Relaxed structures from a DFT study of an ordered monolayer of the phosphonic acid C12H24F3O3P (R-PO(OH)2 → RPO3H* + ½ H2, R = 12,12,12-trifluorododecyl) on bare Al(111)

They can include metastable forms, forms that only their symmetry keeps from distorting, and reference structures, such as a clean host or a free molecule. Many lattices were held, and may come from another functional. Learned potentials proposed many of the starting structures, and made any amorphous part.

A slab (12 Al, 12 C, 3 F, 23 H, 3 O and 1 P atoms), relaxed in rev-vdW-DF2 with the first 6 atoms held:
54
Lattice="-4.2304 -2.4424 0 0 -4.8848 0 0 0 42" pbc="T T F"
Al -2.82 -3.257 1
Al 0 -3.257 1
Al -1.41 -0.814 1
Al -1.41 -4.071 3.303
Al -2.82 -1.628 3.303
Al 0 -1.628 3.303
Al -2.815 -4.927 5.705
Al -0.036 -4.864 5.729
Al -1.369 -2.426 5.713
Al -2.818 -3.251 7.894
Al -4.22 -5.683 8.275
Al -1.408 -0.835 8.265
O -1.249 -5.603 10.179
O -0.169 -3.275 10.273
H -3.315 -4.316 10.804
P -1.127 -4.279 10.937
O -2.602 -3.668 11.082
C -0.606 -4.567 12.638
H -3.813 -2.527 12.592
H -1.712 -1.537 12.745
H -0.557 -3.585 13.143
C -1.555 -5.522 13.369
H -2.548 -5.047 13.468
H -0.064 -1.548 14.651
H -2.201 -2.88 14.841
C -1.049 -1.053 14.751
H -0.872 -5.038 15.372
C -2.015 -1.99 15.473
H -2.998 -6.374 15.577
H -0.541 -2.935 16.746
C -1.525 -2.437 16.85
H -2.672 -4.269 16.932
H -1.345 -1.547 17.483
C -2.493 -3.377 17.563
H -3.477 -2.878 17.663
H -1.03 -4.326 18.846
C -2.009 -3.818 18.944
H -3.168 -5.645 19.058
H -1.821 -2.923 19.568
C -2.986 -4.74 19.671
H -3.967 -4.233 19.758
H -1.531 -5.671 20.979
C -2.503 -5.145 21.061
H -3.667 -6.964 21.266
H -2.303 -4.236 21.657
C -3.493 -6.026 21.823
H -0.236 -3.066 21.884
C -2.983 -6.337 23.231
H -2.049 -2.031 23.195
F -4.216 -3.471 23.496
H -2.77 -5.412 23.782
C -3.936 -7.129 24.071
F -0.917 -4.058 24.236
F -3.452 -2.5 25.312

A slab (12 Al, 12 C, 3 F, 23 H, 3 O and 1 P atoms), relaxed in rev-vdW-DF2 with the first 6 atoms held:
54
Lattice="-4.2304 -2.4424 0 0 -4.8848 0 0 0 42" pbc="T T F"
Al -2.82 -3.257 1
Al 0 -3.257 1
Al -1.41 -0.814 1
Al -1.41 -4.071 3.303
Al -2.82 -1.628 3.303
Al 0 -1.628 3.303
Al -2.856 -4.86 5.728
Al -1.404 -2.485 5.711
Al -4.189 -2.424 5.707
Al -1.415 -0.819 7.892
Al -0.008 -3.273 8.265
Al -2.801 -3.247 8.289
O -2.831 -3.453 10.214
O -0.073 -3.113 10.239
H -0.781 -4.779 10.757
P -3.931 -4.233 10.936
O -0.976 -0.826 11.069
H -2.539 -5.176 12.593
C -3.478 -4.6 12.641
H -0.557 -3.865 12.852
H -3.26 -3.635 13.133
C -0.316 -2.943 13.407
H -1.254 -2.358 13.457
H -3.111 -6.277 14.754
C -4.09 -5.76 14.818
H -1.039 -5.121 14.937
H -3.907 -4.843 15.412
C -0.849 -4.219 15.551
H -1.826 -3.703 15.637
H -3.619 -2.701 16.849
C -0.373 -4.643 16.939
H -1.526 -1.585 17.031
H -0.196 -3.744 17.561
C -1.344 -5.575 17.658
H -2.327 -5.074 17.757
H -4.104 -4.071 18.938
C -0.856 -1.126 19.038
H -2.008 -2.956 19.151
H -0.672 -5.115 19.662
C -1.824 -2.054 19.767
H -2.806 -6.436 19.865
H -0.357 -2.992 21.056
C -1.327 -2.466 21.151
H -2.49 -4.285 21.359
H -1.12 -1.559 21.749
C -2.312 -3.347 21.917
H -3.285 -2.83 21.983
H -0.865 -4.245 23.282
C -1.796 -3.661 23.322
F -3.041 -5.671 23.586
H -1.577 -2.736 23.872
C -2.751 -4.448 24.163
F -3.958 -3.809 24.331
F -2.268 -4.711 25.403

A slab (12 Al, 12 C, 3 F, 23 H, 3 O and 1 P atoms), relaxed in rev-vdW-DF2 with the first 6 atoms held:
54
Lattice="-4.2304 -2.4424 0 0 -4.8848 0 0 0 42" pbc="T T F"
Al -2.82 -3.257 1
Al 0 -3.257 1
Al -1.41 -0.814 1
Al -1.41 -4.071 3.303
Al -2.82 -1.628 3.303
Al 0 -1.628 3.303
Al -2.814 -4.929 5.742
Al -0.029 -4.861 5.708
Al -1.368 -2.42 5.696
Al -2.806 -3.227 7.896
Al -1.386 -5.679 8.265
Al -0.015 -3.248 8.29
O -4.057 -5.776 10.215
O -1.499 -5.545 10.246
H -3.958 -3.334 10.779
P -2.833 -5.208 10.936
O -3.041 -3.62 11.064
C -2.749 -5.739 12.655
H -2.656 -1.951 12.677
H -3.732 -5.475 13.087
H -1.5 -4.008 13.054
H -0.665 -0.667 13.249
C -1.626 -5.038 13.435
C -1.913 -4.96 14.936
H -2.902 -4.482 15.077
H -0.715 -3.188 15.188
H -2.004 -5.977 15.365
H -4.12 -7.118 15.668
C -0.868 -4.156 15.706
C -1.255 -3.874 17.157
H -2.246 -3.38 17.174
H -0.087 -2.064 17.305
H -1.384 -4.827 17.707
H -3.495 -5.942 17.926
C -0.248 -2.99 17.891
C -0.683 -2.617 19.308
H -1.67 -2.115 19.265
H -3.752 -3.239 19.434
H -0.842 -3.539 19.902
C -3.923 -4.154 20.035
H -2.94 -4.661 20.097
C -0.156 -1.326 21.438
H -1.131 -0.804 21.375
H -3.224 -1.949 21.639
H -0.344 -2.243 22.027
H -2.415 -3.406 22.242
C -3.39 -2.891 22.194
H -0.587 -4.444 23.583
C -3.886 -2.585 23.608
F -2.637 -5.461 23.866
H -4.098 -3.512 24.157
C -2.922 -1.802 24.441
F -1.713 -2.441 24.596
F -3.393 -6.427 25.688

A slab (12 Al, 12 C, 3 F, 23 H, 3 O and 1 P atoms), relaxed in rev-vdW-DF2 with the first 6 atoms held:
54
Lattice="-4.2304 -2.4424 0 0 -4.8848 0 0 0 42" pbc="T T F"
Al -2.82 -3.257 1
Al 0 -3.257 1
Al -1.41 -0.814 1
Al -1.41 -4.071 3.303
Al -2.82 -1.628 3.303
Al 0 -1.628 3.303
Al -2.858 -4.865 5.693
Al -1.413 -2.485 5.706
Al -4.191 -2.42 5.743
Al -1.44 -5.711 7.892
Al -2.817 -3.285 8.274
Al -0.024 -3.254 8.273
O -2.832 -3.084 10.199
O -0.082 -3.428 10.254
H -0.761 -1.78 10.782
P -3.929 -2.312 10.933
O -0.97 -0.842 11.066
C -3.487 -6.876 12.651
H -2.591 -6.238 12.668
H -1.373 -4.249 13.095
H -3.204 -2.977 13.063
H -0.468 -2.746 13.3
C -0.416 -3.839 13.465
C -0.307 -4.155 14.958
H -0.221 -0.368 15.077
H -2.434 -4.019 15.262
H -3.602 -6.174 15.375
H -1.557 -2.563 15.74
C -1.51 -3.67 15.763
H -1.443 -5.27 17.209
C -1.52 -4.165 17.208
H -3.668 -4.075 17.408
H -0.62 -3.8 17.74
C -2.774 -3.757 17.979
H -2.83 -2.652 18.037
H -2.77 -5.453 19.32
C -2.84 -4.349 19.386
H -0.765 -1.841 19.566
H -1.953 -4.027 19.967
C -4.107 -3.973 20.151
H -4.172 -2.87 20.234
H -4.127 -5.696 21.463
C -4.168 -4.592 21.546
H -2.089 -2.066 21.798
H -3.268 -4.299 22.118
C -1.18 -1.746 22.339
H -1.225 -5.53 22.407
H -1.198 -3.45 23.702
C -1.166 -2.352 23.743
F -3.525 -2.294 24.04
H -0.249 -2.074 24.28
C -2.316 -1.926 24.601
F -2.373 -5.447 24.769
F -2.28 -2.475 25.84

A slab (28 Al, 24 C, 6 F, 46 H, 6 O and 2 P atoms), relaxed in rev-vdW-DF2 with the first 14 atoms held:
112
Lattice="-9.8709 -2.4424 0 0 -4.8848 0 0 0 42" pbc="T T F"
Al -7.051 -5.699 1
Al -4.23 -5.699 1
Al -8.461 -3.257 1
Al -5.641 -3.257 1
Al -2.82 -3.257 1
Al 0 -3.257 1
Al -1.41 -0.814 1
Al -8.461 -6.513 3.303
Al -7.051 -4.071 3.303
Al -4.23 -4.071 3.303
Al -1.41 -4.071 3.303
Al -5.641 -1.628 3.303
Al -2.82 -1.628 3.303
Al 0 -1.628 3.303
Al -8.418 -4.863 5.593
Al -5.636 -4.926 5.636
Al -9.854 -2.472 5.575
Al -1.444 -2.483 5.586
Al -4.219 -2.429 5.636
Al -2.87 -4.866 5.658
Al -7.067 -2.421 5.673
Al -9.849 -5.738 7.802
Al -1.442 -0.903 7.834
Al -5.589 -3.309 7.895
Al -8.516 -3.313 8.124
Al -7.025 -5.72 8.242
Al -4.211 -5.788 8.295
Al -2.712 -3.323 8.377
O -8.676 -3.087 10.003
O -7.118 -5.916 10.212
O -4.197 -5.559 10.193
O -2.563 -3.574 10.359
P -7.731 -2.273 10.89
P -3.143 -4.839 11.041
H -6.672 -4.183 10.978
H -2.14 -1.909 11.012
O -6.593 -3.283 11.404
O -1.981 -0.996 11.39
H -9.43 -5.976 11.973
C -8.603 -6.605 12.357
H -4.598 -3.583 12.394
H -9.681 -3.578 12.537
H -5.128 -6.121 12.628
C -3.857 -4.367 12.622
H -7.936 -5.942 12.937
H -3.063 -3.904 13.236
C -9.144 -2.878 13.199
C -4.517 -5.547 13.35
H -8.302 -3.436 13.65
H -3.737 -1.356 13.715
H -1.029 -4.243 13.83
H -6.209 -4.451 14.121
C -0.227 -4.849 14.293
H -1.369 -1.79 14.344
C -5.405 -5.103 14.514
H -6.553 -2.052 14.567
H -9.571 -6.613 14.992
C -0.847 -1.126 15.061
H -4.823 -4.471 15.215
C -6.019 -6.277 15.278
H -0.043 -1.742 15.512
H -2.634 -4.974 15.705
H -5.211 -2.013 15.71
H -7.789 -5.228 15.944
H -2.938 -2.54 16.203
C -1.82 -0.691 16.153
C -6.979 -5.843 16.385
H -8.126 -2.795 16.464
H -1.303 -4.901 16.862
C -2.419 -1.868 16.916
H -6.45 -5.172 17.092
C -7.594 -2.122 17.164
H -1.602 -2.474 17.356
H -4.206 -5.733 17.591
H -6.786 -2.733 17.61
H -9.365 -5.945 17.808
C -3.387 -1.456 18.022
H -4.486 -3.319 18.056
C -8.553 -6.549 18.262
H -9.725 -3.485 18.403
H -2.864 -0.791 18.738
C -3.973 -2.647 18.774
H -8.022 -5.861 18.949
C -9.164 -2.806 19.075
H -3.148 -3.246 19.207
H -8.354 -3.421 19.512
H -5.786 -1.68 19.462
H -1.029 -4.145 19.756
C -4.938 -2.25 19.888
H -6.039 -4.114 19.988
C -0.21 -4.752 20.193
H -1.453 -1.634 20.429
H -4.426 -1.563 20.586
C -5.468 -3.452 20.667
H -9.514 -6.505 20.846
H -4.619 -4.047 21.048
C -0.804 -0.989 21.049
H -9.863 -4.071 21.43
H -7.2 -2.414 21.488
F -7.676 -5.004 21.818
C -6.348 -3.018 21.838
H -2.447 -4.696 21.884
C -1.598 -0.424 22.228
H -5.778 -2.398 22.546
F -3.018 -2.337 22.483
C -6.919 -4.163 22.622
H -0.963 -4.655 22.848
C -2.158 -1.476 23.145
F -5.954 -4.947 23.192
F -7.746 -3.75 23.621
F -1.184 -2.265 23.695
F -2.871 -0.94 24.172

A slab (28 Al, 24 C, 6 F, 46 H, 6 O and 2 P atoms), relaxed in rev-vdW-DF2 with the first 14 atoms held:
112
Lattice="-9.8709 -2.4424 0 0 -4.8848 0 0 0 42" pbc="T T F"
Al -7.051 -5.699 1
Al -4.23 -5.699 1
Al -8.461 -3.257 1
Al -5.641 -3.257 1
Al -2.82 -3.257 1
Al 0 -3.257 1
Al -1.41 -0.814 1
Al -8.461 -6.513 3.303
Al -7.051 -4.071 3.303
Al -4.23 -4.071 3.303
Al -1.41 -4.071 3.303
Al -5.641 -1.628 3.303
Al -2.82 -1.628 3.303
Al 0 -1.628 3.303
Al -8.421 -4.858 5.646
Al -5.645 -4.917 5.621
Al -2.856 -4.852 5.648
Al -9.848 -2.466 5.606
Al -1.425 -2.467 5.594
Al -7.082 -2.42 5.634
Al -4.215 -2.436 5.618
Al -1.401 -0.851 7.85
Al -9.841 -5.684 7.882
Al -5.733 -3.284 7.855
Al -4.264 -5.798 8.043
Al -2.769 -3.282 8.217
Al -7.087 -5.674 8.306
Al -8.552 -3.213 8.428
O -4.083 -5.808 9.913
O -2.915 -3.521 10.092
O -7.045 -5.771 10.302
O -8.631 -2.924 10.425
P -3.741 -4.604 10.79
H -5.887 -4.569 10.938
P -8.098 -6.54 11.131
H -9.146 -4.612 11.082
O -5.138 -4.008 11.306
O -9.283 -5.52 11.476
H -1.967 -0.832 11.828
C -2.824 -5.144 12.234
H -1.781 -3.274 12.474
H -6.595 -2.853 12.464
C -7.418 -2.165 12.718
H -3.455 -0.972 12.797
H -6.29 -5.216 12.999
C -2.329 -3.99 13.11
H -8.197 -2.756 13.235
H -3.191 -3.445 13.541
C -6.891 -5.915 13.604
H -0.592 -0.187 13.786
H -7.733 -5.329 14.015
C -1.407 -4.466 14.23
H -0.264 -2.642 14.326
H -5.215 -2.197 14.304
C -6.004 -1.552 14.738
H -1.954 -5.148 14.91
H -4.774 -4.666 14.856
C -0.803 -3.311 15.024
H -6.592 -2.207 15.411
C -5.35 -5.315 15.544
H -1.616 -2.699 15.464
H -8.924 -6.83 15.698
H -6.133 -4.668 15.985
C -9.729 -6.207 16.134
H -8.556 -4.389 16.206
H -3.652 -1.597 16.207
C -4.425 -5.822 16.65
H -3.158 -4.069 16.745
H -0.402 -4.426 16.835
C -9.108 -5.046 16.908
H -0.043 -1.973 17.333
H -5 -1.579 17.347
C -3.744 -4.703 17.438
H -7.369 -6.127 17.607
H -4.515 -4.037 17.874
C -8.173 -5.493 18.029
H -7.002 -3.671 18.097
H -2.06 -0.999 18.114
C -2.833 -5.219 18.551
H -8.729 -6.142 18.732
H -1.529 -3.491 18.686
C -7.552 -4.33 18.8
H -8.359 -3.703 19.229
H -3.42 -0.976 19.237
C -2.155 -4.11 19.358
H -5.793 -5.384 19.49
H -2.925 -3.427 19.763
C -6.616 -4.781 19.918
H -5.462 -2.951 20.042
H -0.521 -0.437 20.1
C -1.302 -4.649 20.507
H -7.163 -5.452 20.605
H -9.836 -5.395 20.725
C -6.033 -3.616 20.717
H -6.854 -3.009 21.138
H -1.93 -5.282 21.162
H -4.292 -4.702 21.448
C -0.648 -3.554 21.353
H -1.424 -2.867 21.727
C -5.13 -4.109 21.847
F -3.785 -2.132 21.893
H -8.932 -2.359 22.196
C -9.754 -6.592 22.535
H -5.687 -4.758 22.54
C -4.531 -3.006 22.67
F -8.278 -4.721 22.772
H -0.547 -4.77 23.158
F -5.475 -2.243 23.299
C -9.15 -5.559 23.447
F -3.683 -3.475 23.629
F -0.222 -2.304 24.015
F -8.435 -6.117 24.46

A slab (28 Al, 24 C, 6 F, 46 H, 6 O and 2 P atoms), relaxed in rev-vdW-DF2 with the first 14 atoms held:
112
Lattice="-9.8709 -2.4424 0 0 -4.8848 0 0 0 42" pbc="T T F"
Al -7.051 -5.699 1
Al -4.23 -5.699 1
Al -8.461 -3.257 1
Al -5.641 -3.257 1
Al -2.82 -3.257 1
Al 0 -3.257 1
Al -1.41 -0.814 1
Al -8.461 -6.513 3.303
Al -7.051 -4.071 3.303
Al -4.23 -4.071 3.303
Al -1.41 -4.071 3.303
Al -5.641 -1.628 3.303
Al -2.82 -1.628 3.303
Al 0 -1.628 3.303
Al -8.518 -4.905 5.586
Al -5.605 -4.877 5.574
Al -0.033 -4.861 5.629
Al -7.032 -2.464 5.558
Al -2.843 -4.868 5.672
Al -1.424 -2.479 5.659
Al -4.193 -2.422 5.695
Al -7.068 -5.729 7.795
Al -8.475 -3.257 7.846
Al -5.669 -3.32 7.961
Al -1.384 -0.829 7.971
Al -4.248 -5.705 8.191
Al -9.796 -5.707 8.443
Al -2.727 -3.325 8.364
O -4.419 -5.933 10.099
O -5.653 -3.268 10.066
O -9.581 -5.514 10.285
O -3.123 -3.238 10.262
H -6.557 -3.501 10.564
P -4.382 -2.467 10.676
O -7.879 -3.717 11.153
P -8.707 -4.979 11.418
H -7.923 -2.179 11.587
O -7.69 -6.115 11.872
H -5.571 -4.371 12.407
C -4.648 -2.399 12.449
H -0.712 -1.531 12.469
H -1.155 -4.003 12.57
H -5.465 -1.666 12.557
C -9.804 -4.675 12.819
H -3.746 -1.944 12.896
C -5.041 -3.724 13.125
H -4.136 -4.278 13.429
C -0.551 -3.525 13.364
H -9.606 -6.67 13.615
H -9.219 -4.162 13.603
H -6.822 -2.873 13.98
H -6.974 -5.38 14.228
C -5.96 -3.476 14.326
H -2.297 -2.696 14.349
H -2.356 -5.243 14.505
C -1.409 -3.302 14.61
C -6.484 -4.747 14.991
H -5.439 -2.848 15.076
C -1.861 -4.606 15.263
H -0.842 -2.703 15.348
H -5.639 -5.343 15.387
H -0.97 -0.29 15.598
H -8.293 -3.815 15.721
H -8.595 -6.298 16.022
C -7.473 -4.447 16.118
H -3.696 -3.83 16.089
H -3.717 -1.467 16.349
C -2.809 -4.391 16.44
C -8.074 -5.684 16.782
H -6.975 -3.827 16.89
C -3.276 -5.68 17.111
H -7.261 -6.322 17.179
H -2.323 -3.741 17.192
H -9.869 -4.714 17.501
H -2.402 -1.341 17.523
H -5.154 -4.871 17.799
C -9.041 -5.327 17.911
H -0.289 -4.743 17.953
H -5.246 -2.492 18.143
C -4.296 -5.431 18.219
H -8.52 -4.67 18.636
C -9.624 -6.524 18.66
C -4.809 -1.812 18.9
H -3.852 -4.765 18.985
H -8.801 -2.249 19.081
H -3.956 -2.359 19.347
H -1.541 -3.08 19.36
H -6.727 -5.918 19.531
C -0.692 -3.651 19.787
C -5.837 -1.506 19.987
H -1.826 -0.608 19.994
H -6.805 -3.447 20.15
H -0.158 -2.944 20.449
C -1.231 -4.81 20.628
H -5.413 -5.643 20.678
C -6.268 -2.729 20.796
H -0.39 -0.518 21.025
H -5.374 -3.252 21.179
H -2.947 -3.716 21.419
H -8.034 -6.64 21.628
C -2.084 -4.294 21.788
C -7.149 -2.313 21.974
F -3.45 -1.363 21.977
F -8.451 -4.314 22.069
H -1.499 -3.618 22.433
C -2.634 -5.375 22.676
H -6.595 -1.644 22.651
C -7.652 -3.454 22.807
F -1.654 -1.257 23.244
F -6.638 -4.218 23.32
F -3.392 -4.874 23.689
F -8.411 -3.035 23.855

A slab (28 Al, 24 C, 6 F, 46 H, 6 O and 2 P atoms), relaxed in rev-vdW-DF2 with the first 14 atoms held:
112
Lattice="-5.6405 -4.8848 0 1.4101 -7.3272 0 0 0 42" pbc="T T F"
Al -4.23 -10.584 1
Al -2.82 -8.141 1
Al 0 -8.141 1
Al -4.23 -5.699 1
Al -1.41 -5.699 1
Al -2.82 -3.257 1
Al 0 -3.257 1
Al -4.23 -8.956 3.303
Al -1.41 -8.956 3.303
Al -2.82 -6.513 3.303
Al 0 -6.513 3.303
Al -4.23 -4.071 3.303
Al -1.41 -4.071 3.303
Al 0 -1.628 3.303
Al -2.859 -9.81 5.59
Al -4.263 -7.354 5.609
Al -1.39 -7.329 5.629
Al 1.376 -7.324 5.634
Al -2.799 -4.931 5.63
Al -1.39 -2.45 5.631
Al -0.011 -4.902 5.797
Al -2.822 -8.165 7.864
Al -4.242 -5.723 7.917
Al -2.816 -3.32 7.855
Al -0.016 -8.155 8.076
Al 0.03 -3.232 8.189
Al -4.151 -10.644 8.261
Al -1.517 -5.733 8.374
O -0.178 -8.373 9.93
O 0.1 -3.388 10.103
O -4.326 -10.515 10.165
O -1.247 -5.519 10.383
P 0.126 -4.807 10.717
H -2.27 -3.272 11.109
P -0.245 -8.533 11.419
H -1.405 -6.721 11.391
H -5.04 -6.631 11.66
H -5.336 -4.893 11.662
O -2.232 -2.628 11.858
O -1.266 -7.511 12.046
C -0.023 -0.961 12.122
C 0.271 -4.701 12.514
H -3.246 -9.983 12.57
H -3.633 -8.278 12.571
H -0.052 -5.673 12.927
H -0.468 -3.956 12.856
C -3.954 -9.248 12.986
H -3.373 -6.271 13.522
H -3.73 -4.543 13.503
C 0.156 -0.919 13.641
C -4.019 -5.499 13.982
H 0.909 -7.477 14.087
H -0.146 -1.881 14.096
H -1.729 -9.742 14.529
C -3.825 -9.227 14.511
H -2.04 -8.011 14.521
H -4.175 -10.193 14.926
H -4.498 -8.458 14.937
C -2.387 -8.964 14.961
H -1.627 -5.931 15.339
H -1.949 -4.194 15.319
C -3.729 -5.423 15.48
C -2.257 -5.145 15.798
H -4.358 -4.635 15.939
H -4.034 -6.371 15.965
H -0.407 -7.705 16.388
H -1.503 -2.114 16.409
C -2.19 -8.922 16.476
H -2.524 -9.877 16.927
C -0.733 -8.655 16.857
H -2.838 -8.14 16.917
H 0.124 -5.594 17.244
H -0.19 -3.856 17.227
C -1.983 -5.078 17.301
C -0.525 -4.81 17.681
H -2.307 -6.027 17.769
H -2.622 -4.292 17.75
H 1.315 -7.368 18.2
H 0.222 -1.776 18.224
C -0.465 -8.588 18.36
C -0.405 -0.987 18.684
H -1.096 -7.799 18.815
H -2.189 -2.209 18.837
H -3.869 -10.153 19.249
H -4.189 -8.418 19.239
C -0.336 -4.76 19.197
H -0.685 -5.713 19.636
H -1.001 -3.985 19.619
C -4.544 -9.378 19.662
H -3.643 -6.304 20.034
H -3.967 -4.568 20.022
C -0.108 -0.913 20.181
C -4.275 -5.52 20.492
H 0.675 -7.455 20.644
H -0.414 -1.859 20.666
H -2.291 -9.839 21.232
C -4.412 -9.344 21.189
H -2.621 -8.105 21.225
C -2.972 -9.069 21.622
H 0.882 -5.417 21.614
H 0.555 -3.69 21.604
F -1.73 -6.145 21.919
F -2.139 -3.991 21.921
C -4.034 -5.466 22.001
C -2.608 -5.196 22.407
H -4.322 -6.414 22.477
H -4.647 -4.683 22.468
C -2.762 -9.022 23.118
F -1.459 -8.769 23.432
F -3.102 -10.198 23.736
F -3.517 -8.053 23.728
F -2.444 -5.166 23.749

A slab (16 Al, 12 C, 3 F, 23 H, 3 O and 1 P atoms), relaxed in rev-vdW-DF2 with the first 8 atoms held:
58
Lattice="-5.6405 0 0 0 -4.8848 0 0 0 42" pbc="T T F"
Al -2.82 -3.257 1
Al 0 -3.257 1
Al -4.23 -0.814 1
Al -1.41 -0.814 1
Al -4.23 -4.071 3.303
Al -1.41 -4.071 3.303
Al -2.82 -1.628 3.303
Al 0 -1.628 3.303
Al -1.396 -2.462 5.638
Al -2.836 -0.012 5.632
Al -5.599 -4.842 5.702
Al -4.267 -2.403 5.664
Al -2.862 -3.277 7.879
Al -1.393 -0.862 7.868
Al -4.178 -0.851 8.243
Al -0.061 -3.273 8.274
O -4.156 -0.625 10.145
O -0.122 -3.488 10.241
P -5.234 -4.766 10.939
H -0.642 -1.811 10.89
O -0.802 -0.886 11.233
H -3.643 -2.471 11.919
H -2.56 -3.831 12.22
C -4.647 -4.296 12.568
C -3.463 -3.321 12.602
H -5.525 -3.855 13.077
H -4.411 -0.343 13.112
H -2.185 -0.998 13.505
H -1.129 -2.343 13.899
C -3.24 -2.818 14.032
C -2.072 -1.848 14.203
H -4.171 -2.325 14.381
H -3.1 -3.684 14.709
H -0.857 -4.412 15.145
C -1.94 -1.336 15.637
H -5.461 -0.889 15.58
C -0.767 -0.377 15.847
H -2.881 -0.827 15.928
H -1.84 -2.194 16.33
H -5.161 -2.958 16.793
C -0.673 -4.731 17.276
H -4.182 -4.335 17.312
H -1.613 -4.201 17.527
C -5.128 -3.795 17.518
H -0.618 -0.696 17.984
H -3.912 -1.473 18.55
C -5.104 -3.244 18.942
H -2.972 -2.886 19.059
H -0.402 -2.693 19.135
C -3.91 -2.335 19.241
H -5.105 -4.085 19.66
F -2.392 -0.074 20.211
C -3.946 -1.836 20.689
H -4.813 -1.177 20.856
C -2.717 -1.073 21.102
F -1.605 -1.874 21.19
H -4.04 -2.679 21.394
F -2.862 -0.471 22.32

A slab (16 Al, 12 C, 3 F, 23 H, 3 O and 1 P atoms), relaxed in rev-vdW-DF2 with the first 8 atoms held:
58
Lattice="-5.6405 0 0 0 -4.8848 0 0 0 42" pbc="T T F"
Al -2.82 -3.257 1
Al 0 -3.257 1
Al -4.23 -0.814 1
Al -1.41 -0.814 1
Al -4.23 -4.071 3.303
Al -1.41 -4.071 3.303
Al -2.82 -1.628 3.303
Al 0 -1.628 3.303
Al -1.398 -2.459 5.632
Al -2.837 -0.022 5.636
Al -5.606 -4.851 5.654
Al -4.271 -2.401 5.706
Al -2.839 -3.318 7.878
Al -1.37 -0.843 7.867
Al -0.035 -3.311 8.175
Al -4.153 -0.843 8.323
O -0.118 -3.097 10.054
O -4.157 -1.08 10.299
P -4.801 -2.322 10.964
H -3.769 -4.248 11.051
O -3.676 -3.345 11.466
H -0.782 -1.039 12.068
H -1.326 -3.531 12.358
C -0.055 -1.791 12.429
C -0.776 -2.955 13.122
H -4.994 -1.271 13.108
H -0.03 -3.636 13.572
H -2.469 -1.763 13.734
H -3.083 -4.18 13.949
C -1.77 -2.493 14.187
C -2.568 -3.655 14.777
H -1.237 -1.951 14.994
H -1.874 -4.391 15.226
H -4.274 -2.467 15.381
H -4.956 -0.002 15.538
C -3.597 -3.225 15.821
C -4.427 -4.384 16.373
H -3.081 -2.716 16.66
H -3.752 -0.264 16.804
H -0.476 -3.184 16.996
H -1.201 -0.699 17.184
C -5.442 -3.948 17.429
C -0.635 -0.21 18.002
H -4.907 -3.439 18.255
H -5.604 -0.987 18.412
H -2.284 -3.865 18.668
H -3.011 -1.39 18.903
C -1.605 -4.633 19.088
C -2.437 -0.878 19.698
H -1.039 -4.128 19.895
H -1.768 -1.63 20.148
H -4.113 -4.509 20.313
F -4.911 -2.185 20.559
C -3.398 -0.335 20.757
H -2.849 -4.677 21.543
C -4.207 -1.393 21.452
F -3.436 -2.249 22.19
F -5.137 -0.861 22.297

A slab (16 Al, 12 C, 3 F, 23 H, 3 O and 1 P atoms), relaxed in rev-vdW-DF2 with the first 8 atoms held:
58
Lattice="2.8203 4.8848 0 -2.8203 4.8848 0 0 0 42" pbc="T T F"
Al 0 1.628 1
Al -1.41 4.071 1
Al 1.41 4.071 1
Al 0 6.513 1
Al 0 3.257 3.303
Al -1.41 5.699 3.303
Al 1.41 5.699 3.303
Al 0 8.141 3.303
Al -1.403 2.436 5.639
Al 0.012 4.885 5.644
Al 1.379 2.461 5.722
Al 2.804 4.9 5.686
Al -1.35 4.035 7.919
Al 0.073 6.479 7.912
Al 1.463 4.075 8.336
Al 0.039 1.581 8.388
O 1.406 3.946 10.222
O 0.168 1.706 10.279
H 0.18 6.563 10.792
P 1.07 2.691 11.041
O -0.403 6.856 11.538
H -0.751 3.477 12.254
C 0.269 3.177 12.566
H 1.201 5.129 12.588
H 0.159 2.28 13.2
C 0.952 4.333 13.31
H 1.908 3.988 13.746
H -0.96 5.085 13.963
H 0.646 6.963 14.193
C 0.043 4.905 14.4
C 0.554 6.214 15.001
H -0.101 4.152 15.2
H 1.574 6.066 15.409
H -1.39 6.855 15.698
H 0.123 8.855 15.847
C -0.36 6.759 16.099
C 0.085 8.108 16.664
H -0.428 6.021 16.923
H -1.696 3.138 17.042
H 0.958 3.797 17.417
H -0.43 0.971 17.532
C 2.002 3.738 17.785
C 2.424 5.1 18.339
H -0.832 7.882 18.609
H -2.161 5.049 18.667
H 0.499 5.614 19.197
H -0.951 2.813 19.339
C 1.559 5.556 19.513
C -0.825 2.017 20.095
H 0.25 1.975 20.339
H 1.595 4.79 20.309
F -1.335 4.741 21.11
H 0.127 7.34 21.151
C 1.208 7.258 21.359
C -1.182 3.676 21.977
H 1.334 6.479 22.129
F 0.14 3.674 22.342
F -1.902 3.984 23.092

A slab (16 Al, 12 C, 3 F, 23 H, 3 O and 1 P atoms), relaxed in rev-vdW-DF2 with the first 8 atoms held:
58
Lattice="-5.6405 0 0 0 -4.8848 0 0 0 42" pbc="T T F"
Al -2.82 -3.257 1
Al 0 -3.257 1
Al -4.23 -0.814 1
Al -1.41 -0.814 1
Al -4.23 -4.071 3.303
Al -1.41 -4.071 3.303
Al -2.82 -1.628 3.303
Al 0 -1.628 3.303
Al -1.392 -2.461 5.638
Al -2.831 -0.012 5.632
Al -5.597 -4.841 5.707
Al -4.264 -2.403 5.66
Al -2.856 -3.279 7.877
Al -1.393 -0.863 7.876
Al -4.186 -0.855 8.21
Al -0.063 -3.274 8.304
O -4.152 -0.648 10.101
O -0.08 -3.487 10.289
P -5.183 -4.781 10.948
H -0.609 -1.809 10.934
O -0.761 -0.883 11.277
H -2.603 -3.647 11.738
H -3.627 -2.416 12.482
C -4.477 -4.413 12.554
C -3.277 -3.456 12.593
H -4.181 -0.515 12.955
H -5.295 -4.05 13.199
H -0.97 -2.184 13.487
H -1.928 -4.581 13.831
C -2.519 -3.651 13.915
C -1.603 -2.504 14.338
H -2.22 -1.624 14.598
H -3.248 -3.831 14.73
H -4.847 -1.376 15.156
H -0.105 -3.757 15.267
C -0.721 -2.877 15.531
C -5.442 -1.755 16.012
H -1.363 -3.21 16.372
H -0.413 -0.901 16.361
H -3.875 -3.04 16.767
H -2.972 -0.69 16.825
C -4.498 -2.199 17.129
C -3.587 -1.089 17.657
H -5.094 -2.61 17.967
H -4.203 -0.245 18.017
H -2.036 -2.395 18.409
H -1.173 -0.015 18.571
C -2.672 -1.57 18.784
C -1.782 -0.474 19.372
H -3.285 -2.007 19.594
H -2.412 -4.56 19.799
H -0.171 -1.79 20.027
F -4.933 -4.124 20.255
C -0.86 -1.044 20.453
C -0.018 -0.011 21.147
H -1.443 -1.554 21.237
F -0.763 -4.02 21.888
F -4.743 -0.572 21.99
